- cubic Rh$_5$CuS$_8$ in F$\bar{4}$3m: DFT (r2SCAN) formation energy from the elements -0.56 eV atom⁻¹
- CaV4O4(PO4)4 in P-1: r2SCAN+U band-gap shift per unit pressure -15.4 meV/GPa, calculated V(dE_g/dV) 1.73 eV, calculated direct-gap volume deformation potential a$_V$ 0.47 eV, volume scaling exponent of the magnetic moment 0.14, bulk modulus −V(∂P/∂V) 112 GPa
- orthorhombic SnNiCa in Pnma: DFT (r2SCAN) resistivity–mean free path product along the worst axis 23.4 ×10⁻¹⁶ Ω m²
- SrSn4 in Imma: DFT (r2SCAN) number of 5s electrons per tin atom in filled states 1.6, occupied Sn 5s band center relative to the Fermi level -6.90 eV, number of 5p electrons per tin atom in filled states 2.6, occupied Sn 5p band center relative to the Fermi level -2.82 eV
- LaMn2Ni3 in P6/mmm: DFT (r2SCAN) hyperbolic window width 0.00 eV, mean imaginary part of the interband dielectric function from 800 to 2500 nm 34
- Tc2KRb3O8 in #164: DFT (r2SCAN) hole effective mass in the ab plane 4.7 mₑ, hole effective mass along the c axis 28 mₑ
- tetragonal GaRh$_2$Sc$_3$ in P4/mmm: DFT (r2SCAN) real part of the dielectric constant at a wavelength of 633 nm -3.1, absorptive part ε$_2$ of the complex permittivity for 633 nm light 15
- orthorhombic ZnRuNiHf in Pmmm: DFT (r2SCAN) D(E$_F$) with spin-orbit interaction 0.18 per eV per atom, spin-orbit-corrected cohesive energy E$_{coh}$ 5.01 eV atom⁻¹
- NH4(HF)3F in R3c: r2SCAN+rVV10 elastic tensor component C$_{11}$ 45.9 GPa, elastic tensor component C$_{12}$ 24.2 GPa, elastic tensor component C$_{13}$ 10.5 GPa, elastic tensor component C$_{33}$ 25.8 GPa, elastic tensor component C$_{44}$ 4.3 GPa, elastic tensor component C$_{14}$ 1.2 GPa
- rhombohedral Sn$_6$AuAg in R$\bar{3}$: DFT (r2SCAN) resistivity–mean free path product along the worst axis 11.5 ×10⁻¹⁶ Ω m²
- tetragonal Ga$_2$Pd$_2$Mg in P4/mbm: DFT (r2SCAN) optical absorption per unit volume of a small spherical particle in water between 400 and 700 nm 19 μm²/μm³, optical absorption per unit volume of a small spherical particle in water between 700 and 1350 nm 5.3 μm²/μm³
- Cs3Ca2I7 in I4/mmm: r2SCAN+rVV10 average QTAIM charge of Cs 0.85 e, average QTAIM charge of Ca 1.51 e, average QTAIM charge of I -0.80 e
- YbBiBr6 in R3: r2SCAN+rVV10 shifted to the HSE06 gap calculated absorption edge offset above E$_g$ 0.01 eV, direct absorption onset at α = 10 μm⁻¹ 2.24 eV, α$_{direct}$ at λ = 589 nm 0.00 per μm, limiting efficiency of a 0.5-micrometre-thick solar cell based on the direct absorption spectrum 16.6 %
- cubic Pd$_{20}$Er$_3$P$_6$ in Fm$\bar{3}$m: DFT (r2SCAN) DOS at the Fermi level 0.42 per eV per atom
- rhombohedral Cu$_{17}$MgCa in R3m: DFT (r2SCAN) formation energy from the elements -0.02 eV atom⁻¹
- Ag4Au3Sn2 in C2/m: DFT (r2SCAN) number of 5p electrons per tin atom in filled states 3.0, occupied Sn 5p band center relative to the Fermi level -3.83 eV
- monoclinic Ba$_2$PuO$_{10}$P$_2$ in C2/m: r2SCAN+U number of 5p electrons per barium atom in filled states 5.9, VBM-referenced center of mass of the occupied Ba 5p partial DOS -10.21 eV, number of 6d electrons per plutonium atom in filled states 1.6, VBM-referenced center of mass of the occupied Pu 6d partial DOS -3.90 eV, number of 5f electrons per plutonium atom in filled states 4.8, VBM-referenced center of mass of the occupied Pu 5f partial DOS -1.87 eV
- tetragonal CuNi$_4$Y$_2$P$_3$ in P$\bar{4}$m2: DFT (r2SCAN) ε$_2$ at 0.5 eV excluding the intraband (Drude) term 65, ε$_2$ at 0.75 eV excluding the intraband (Drude) term 39, ε$_2$ at 1 eV excluding the intraband (Drude) term 29, ε$_2$ at 1.25 eV excluding the intraband (Drude) term 20, ε$_2$ at 1.5 eV excluding the intraband (Drude) term 20, ε$_2$ at 2 eV excluding the intraband (Drude) term 12
- tetragonal RhWTa$_2$ in P4/mmm: DFT (r2SCAN) number of 5d electrons per tantalum atom in filled states 3.9, occupied Ta 5d band center relative to the Fermi level -3.03 eV, number of 5d electrons per tungsten atom in filled states 5.1, occupied W 5d band center relative to the Fermi level -2.60 eV, number of 4d electrons per rhodium atom in filled states 8.2, occupied Rh 4d band center relative to the Fermi level -3.56 eV
- tetragonal Al$_4$Au$_3$CuBa$_2$ in P$\bar{4}$m2: DFT (r2SCAN) unsigned quadrupole coupling constant (QCC) of Cu 12.7 MHz, highest nuclear quadrupole resonance frequency of copper 6.36 MHz
- orthorhombic Ta$_2$Ba$_2$O$_7$ in Cmcm: DFT (r2SCAN) average QTAIM charge of Ba 1.62 e, average QTAIM charge of Ta 2.96 e, average QTAIM charge of O -1.31 e
- Cs2CaIBr3 in Immm: r2SCAN+rVV10 average QTAIM charge of Cs 0.86 e, average QTAIM charge of Ca 1.53 e, average QTAIM charge of I -0.77 e, average QTAIM charge of Br -0.83 e
- LuBiSe3 in R3m: r2SCAN shifted to the HSE06 gap + SOC calculated absorption edge offset above E$_g$ 0.03 eV, direct absorption onset at α = 10 μm⁻¹ 1.67 eV, α$_{direct}$ at λ = 589 nm 15 per μm, limiting efficiency of a 0.5-micrometre-thick solar cell based on the direct absorption spectrum 22.8 %
- tetragonal Ga$_2$Ru$_2$CaB in P4/mmm: DFT (r2SCAN) elastic tensor component C$_{11}$ 341 GPa, elastic tensor component C$_{12}$ 72.7 GPa, elastic tensor component C$_{13}$ 53.6 GPa, elastic tensor component C$_{33}$ 211 GPa, elastic tensor component C$_{44}$ 57.1 GPa, elastic tensor component C$_{66}$ 95.0 GPa